Simulation summary

- In$_{2}$Ag$_{4}$Ca$_{3}$ (#12), +1.2% uniaxial strain along [100]: GGA-PBEsol calculated band gap 0.00 eV
- Ba2PdSe (R-3m): HSE06 calculated band gap 1.15 eV
- WNb$_{2}$Se$_{6}$ (#12): r2SCAN+D3(BJ) calculated band gap 0.00 eV
- CoFe$_{4}$Hf (#216): HSE06 calculated band gap 0.00 eV